Formula	Space group	System	measured	Theory	Remark	Result
CeLaCo₂Si₂	P4mm	-1% biaxial strain in the (001) plane	-	DFT (PBEsol)	-	cell length a 3.943 Å; lattice constant c 6.999 Å; mass per unit volume 6.913 g/cm3; ⟨d_NN⟩ 2.514 Å; shortest Co–X distance (X in the first shell) 2.284 Å; distance from Co to its farthest first-shell neighbor 2.309 Å
Li₂NiCo₃O₈	R3m	at 6 GPa	-	DFT (PBEsol)	-	net magnetic moment μ 0.1 μB per atom
SnPbSi₆	P4̄2m	-	-	SevenNet-l3i5 (machine-learned potential)	-	softest optical mode frequency at q = 0 (negative if unstable) 65.17 cm-1
ScNbSn4	F222	+3% biaxial strain in the (010) plane	-	DFT (PBEsol)	-	near-Fermi-level density of states (DOS, window half-width ≈ 0.2 eV) 0.489 states/eV per atom; energy difference ΔE with respect to the unstrained lattice 27.78 meV atom⁻¹; average in-plane normal stress (+ tensile, − compressive) 6.742 GPa
SnPbSTe	R3m	-	-	hybrid DFT (HSE06)	-	computed smallest direct gap 0.386 eV
WMo3N4	P2/m	-0.5% uniaxial strain along [010]	-	DFT (PBEsol)	-	distance from W to its farthest first-shell neighbor 2.155 Å; mean strain normal to the load axis 0.128 %
K3Na2Br5	I4/mmm	-	-	DFT (PBE)	-	bulk modulus B 15 GPa
GaAl₂	P3̄m1	+1.2% biaxial strain in the (0001) plane	-	DFT (r2SCAN)	-	computed VBM–CBM gap 0.0 eV
Sb₃AsSe₃	R3m	+1.2% uniaxial strain along [1-100]	-	PBE+D3	-	computed VBM–CBM gap 0.8 eV
Mo₄S₃Se₅	P3m1	P3m1 order with 15% unlike pairs	-	GFN1-xTB (tight binding)	doubtful: it relaxed to a cell whose proportions differ from the given one's by over 8%	computed VBM–CBM gap 0.5 eV
RbCaInP₂	P4̄m2	+1.2% biaxial strain in the (001) plane	-	DFT (PBE)	-	cell volume per atom 36 Å³ per atom
Cu₃MnSb₂	P4mm	-	-	DFT (r2SCAN)	-	net magnetic moment μ 0.7 μB per atom
In₂Al₂P₃Sb	Amm2	Ima2 order	-	PW91	doubtful: it includes the strain energy of another functional's geometry	total-energy difference E − E(ordered Cmm2) 8.481 meV atom⁻¹
Al₂PSb	R3m	-	-	DFT (PBEsol)	-	cell length a 4.101 Å; lattice constant c 20.22 Å; mass per unit volume 3.496 g/cm3; ⟨d_NN⟩ 2.448 Å
RuIrO₄	Cmmm	-	-	DFT (PBEsol)	without LO-TO splitting	highest optical phonon frequency at Γ 722 cm-1
HfTiS₂Se₂	-	two-dimensional (2D) nanosheet	-	MS2	doubtful	near-Fermi-level density of states (DOS, window half-width ≈ 0.2 eV) 0.067 states/eV per atom
Ni2ZnPb	Fm-3m	-	-	DFT (PBEsol)	-	C44 29.96 GPa; Poisson's ratio (Voigt–Reuss–Hill average) 0.428; longitudinal wave velocity of the polycrystalline aggregate 3.701 km/s; polycrystalline transverse sound velocity 1.313 km/s; θ_D from elastic constants 183.6 K
SnGeBi₂Te₅	R3m	+2.4% biaxial strain in the (0001) plane	-	rev-vdW-DF2	-	energy difference ΔE with respect to the unstrained lattice 7.111 meV atom⁻¹; average in-plane normal stress (+ tensile, − compressive) 1.425 GPa
trigonal BaSi2	P-3m1	-	BaSi2 (Pnma): formation enthalpy = -36.6 kcal/mol (298 K)	rSCAN	doubtful: it includes the strain energy of another functional's geometry	formation energy per atom -0.4 eV atom⁻¹
La₅YO₉	P3m1	+1.5% biaxial strain in the (11-20) plane	-	DFT (PBE)	-	computed VBM–CBM gap 3.8 eV
CeLaOs₄	F4̄3m	-	-	PET-OMat-S (machine-learned potential)	-	formation energy per atom -0.1 eV atom⁻¹
Mg₁₄AgSb	P6̄m2	-1% uniaxial strain along [0001]	-	DFT (r2SCAN)	-	cell volume per atom 22 Å³ per atom
tetragonal TaRu	-	+2% biaxial strain in the (001) plane, other dimensions held	-	DFT-LDA	-	near-Fermi-level density of states (DOS, window half-width ≈ 0.2 eV) 1.026 states/eV per atom; mean carrier speed at the Fermi energy 4.733 10⁵ m/s; energy difference ΔE with respect to the unstrained lattice 23.40 meV atom⁻¹; average in-plane normal stress (+ tensile, − compressive) 11.84 GPa
SnGe₂Se₃	Cm	-	-	DFT (PBE)	-	cell volume per atom 25 Å³ per atom